{"formula": "fluorine-functionalized amorphous HfO2 at a coverage of 6.7 F/nm²", "case": "reaction HfCl4 → HfCl3* + Cl* at a full inhibitor layer of aniline (bound by aniline → aniline*; 3.3 per nm²), less one molecule per cell,, 1.19 nm² supercell, gas pressure 10 Pa", "xc": "transition-state theory on ωB97M-V//r2SCAN+rVV10", "remark": "not checked against measurements; a lower path may exist; from a constrained structure, not a true saddle; in the adsorbed product the ligand only bridges to the surface; one patch of a glass that a learned potential made; the product can fall back, so it assumes a further step that takes 1 s; the rate leaves out the wait in a deeper state, so may be far too fast; the slab has a lower form; the top may be a constrained point on the way into the layer; the top of the way in, as none of the reaction's own was located; with estimated vibrations", "log10(r_net / s⁻¹) per site at 150 °C, competing reactions neglected": 4.1, "log10(r_net / s⁻¹) per site at 250 °C, competing reactions neglected": 4.0, "log10(r_net / s⁻¹) per site at 350 °C, competing reactions neglected": 2.2}
{"formula": "OH-terminated amorphous SiO2 (4.1 OH nm⁻²)", "case": "reaction O-H* + NiCp2 → O-Ni(C5H5)* + CpH (NiCp2 = bis(cyclopentadienyl)nickel), 1.45 nm² supercell, gas pressure 10 Pa", "xc": "transition-state theory on r2SCAN+rVV10", "remark": "not checked against measurements; one patch of a glass that a learned potential made; the reference surface relaxed to a lower form; the slab has a lower form", "Ea,des of the gaseous product at 250 °C (Arrhenius) [eV]": 0.69, "lg(A/s⁻¹), desorption of the gaseous product, T = 250 °C": 16.7, "log10 of the first-order rate constant for desorption of the gaseous product in s⁻¹ at 250 °C": 10.0}